{"formula": "molybdenum diarsenide", "sg": "C2/m", "xc": "DFT-r2SCAN", "mean distance from Mo to its 11 nearest neighbours [Å]": 2.801}